Relaxed structures from a DFT study of the etch step Cl2(g) → Cl (held as an anion, near the surface but with no covalent bond to it) + Cl (on 1 Se) (Cl2 breaking its Cl-Cl bond) on monolayer WSe2

They can include metastable forms, forms that only their symmetry keeps from distorting, and reference structures, such as a clean host or a free molecule. Many lattices were held, and may come from another functional. Learned potentials proposed many of the starting structures, and made any amorphous part.

A slab (2 Cl, 32 Se and 16 W atoms), relaxed in r2SCAN+rVV10 with the first atom held:
50
Lattice="13.1999 0 0 -6.5999 11.4314 0 0 0 20" pbc="T T F"
Se 1.65 0.953 6
Se 4.95 0.952 6.002
Se 8.248 0.952 6.006
Se 11.542 0.951 6.002
Se -0.005 3.814 6.008
Se 3.301 3.814 5.997
Se 6.6 3.812 6.003
Se 9.894 3.812 6.003
Se -1.653 6.674 6.005
Se 1.649 6.674 6.006
Se 4.947 6.671 6.005
Se 8.248 6.67 6.006
Se -3.302 9.526 6.004
Se -0.001 9.526 6.006
Se 3.298 9.525 6.005
Se 6.596 9.527 6.004
W -0.002 1.897 7.666
W 3.298 1.907 7.664
W 6.597 1.907 7.668
W 9.897 1.908 7.67
W -1.663 4.771 7.669
W 1.657 4.767 7.667
W 4.949 4.763 7.667
W 8.247 4.764 7.671
W -3.302 7.624 7.672
W -0.002 7.621 7.673
W 3.297 7.623 7.673
W 6.597 7.622 7.67
W -4.951 10.48 7.667
W -1.652 10.479 7.669
W 1.65 10.478 7.671
W 4.945 10.48 7.67
Se 1.651 0.952 9.333
Se 4.946 0.954 9.333
Se 8.246 0.954 9.335
Se 11.547 0.953 9.335
Se -0.001 3.81 9.309
Se 3.304 3.809 9.333
Se 6.597 3.81 9.334
Se 9.894 3.811 9.338
Se -1.653 6.673 9.339
Se 1.649 6.668 9.339
Se 4.948 6.666 9.337
Se 8.247 6.67 9.337
Se -3.302 9.53 9.335
Se -0.001 9.528 9.335
Se 3.298 9.527 9.339
Se 6.597 9.528 9.334
Cl 0.81 3.476 12.07
Cl 1.605 3.16 13.924

A slab (2 Cl, 32 Se and 16 W atoms), relaxed in r2SCAN+rVV10 with the first atom held:
50
Lattice="13.1999 0 0 -6.5999 11.4314 0 0 0 20" pbc="T T F"
Se 1.65 0.953 6
Se 11.529 0.948 6
Se 4.932 0.962 6.013
Se 8.24 0.959 6.007
Se -0.009 3.831 6.033
Se 3.301 3.814 6.012
Se 6.586 3.828 6.006
Se 9.881 3.824 6.002
Se -1.659 6.694 6.004
Se 1.647 6.694 6.01
Se 4.94 6.682 6.024
Se 8.237 6.686 6.012
Se -3.31 9.548 6.013
Se -0.016 9.54 6.022
Se 3.288 9.535 6.013
Se 6.596 9.542 6.025
W -0.008 1.863 7.663
W 3.284 1.906 7.691
W 6.589 1.919 7.664
W 9.888 1.919 7.672
W -1.703 4.805 7.678
W 1.69 4.802 7.678
W 4.942 4.769 7.683
W 8.237 4.774 7.673
W -3.308 7.643 7.671
W -0.009 7.631 7.684
W 3.289 7.641 7.686
W 6.593 7.636 7.685
W -4.945 10.501 7.695
W -1.668 10.495 7.689
W 1.642 10.489 7.679
W 4.933 10.482 7.682
Se -0.008 3.805 9.174
Se 11.525 0.949 9.339
Se 8.23 0.967 9.338
Se 6.592 3.815 9.34
Se 9.869 3.816 9.346
Se 4.943 6.681 9.349
Se 8.245 6.683 9.342
Se 1.659 0.942 9.379
Se 4.947 0.97 9.353
Se 3.306 3.81 9.362
Se -1.67 6.702 9.351
Se 1.646 6.696 9.356
Se -3.309 9.538 9.36
Se -0.013 9.545 9.351
Se 3.285 9.54 9.354
Se 6.591 9.541 9.355
Cl 0.006 3.896 11.447
Cl 3.016 0.18 11.718

A slab (2 Cl, 32 Se and 16 W atoms), relaxed in r2SCAN+rVV10 with the first atom held:
50
Lattice="13.1999 0 0 -6.5999 11.4314 0 0 0 20" pbc="T T F"
Se 1.65 0.953 6
Se 4.956 0.952 5.996
Se 8.25 0.954 6
Se 11.545 0.954 5.994
Se -0.002 3.817 5.994
Se 3.3 3.815 5.995
Se 6.598 3.811 6.001
Se 9.899 3.813 6.001
Se -1.649 6.67 5.999
Se 1.65 6.67 6.001
Se 4.948 6.667 6
Se 8.249 6.669 6
Se -3.295 9.523 5.994
Se 0.002 9.528 6.001
Se 3.3 9.527 6
Se 6.597 9.523 5.994
W -0.012 1.913 7.658
W 3.312 1.912 7.659
W 6.6 1.905 7.666
W 9.9 1.906 7.665
W -1.649 4.766 7.665
W 1.649 4.763 7.664
W 4.948 4.764 7.666
W 8.249 4.764 7.666
W -3.299 7.621 7.665
W 0.001 7.622 7.666
W 3.301 7.621 7.666
W 6.598 7.621 7.664
W -4.949 10.465 7.658
W -1.65 10.48 7.664
W 1.651 10.481 7.666
W 4.952 10.481 7.663
Se 1.649 0.952 9.288
Se 4.951 0.953 9.333
Se 8.251 0.955 9.332
Se 11.55 0.954 9.33
Se 0 3.812 9.331
Se 3.299 3.811 9.332
Se 6.599 3.812 9.331
Se 9.9 3.812 9.33
Se -1.648 6.67 9.332
Se 1.651 6.668 9.33
Se 4.95 6.668 9.332
Se 8.25 6.67 9.33
Se -3.298 9.525 9.331
Se 0.001 9.529 9.331
Se 3.303 9.528 9.33
Se 6.6 9.525 9.33
Cl 1.669 0.927 12.104
Cl 1.686 0.908 14.157

A slab (2 Cl, 32 Se and 16 W atoms), relaxed in r2SCAN+rVV10 with the first atom held:
50
Lattice="13.1999 0 0 -6.5999 11.4314 0 0 0 20" pbc="T T F"
Se 1.65 0.953 6
Se 4.952 0.952 5.999
Se 8.252 0.953 5.999
Se 11.553 0.954 6
Se 0.002 3.81 6
Se 3.301 3.81 5.999
Se 6.601 3.811 5.999
Se 9.902 3.812 5.999
Se -1.648 6.67 5.999
Se 1.652 6.669 5.999
Se 4.951 6.667 5.998
Se 8.252 6.668 5.998
Se -3.298 9.527 5.999
Se 0.002 9.528 5.999
Se 3.303 9.528 5.999
Se 6.601 9.527 5.998
W 0.002 1.906 7.668
W 3.302 1.905 7.664
W 6.602 1.906 7.664
W 9.901 1.906 7.664
W -1.649 4.766 7.664
W 1.652 4.764 7.664
W 4.951 4.763 7.664
W 8.251 4.763 7.664
W -3.299 7.621 7.665
W 0.003 7.622 7.664
W 3.302 7.621 7.664
W 6.601 7.62 7.662
W -4.948 10.478 7.665
W -1.648 10.48 7.665
W 1.652 10.48 7.665
W 4.952 10.48 7.665
Se 1.654 0.951 9.33
Se 4.952 0.953 9.33
Se 8.252 0.954 9.33
Se 11.548 0.953 9.33
Se 0.002 3.814 9.33
Se 3.301 3.81 9.33
Se 6.601 3.811 9.33
Se 9.902 3.812 9.329
Se -1.648 6.67 9.33
Se 1.653 6.67 9.329
Se 4.952 6.668 9.328
Se 8.251 6.668 9.329
Se -3.298 9.527 9.331
Se 0.002 9.528 9.33
Se 3.303 9.527 9.33
Se 6.601 9.523 9.328
Cl 0.005 1.939 12.535
Cl 6.568 11.384 12.634
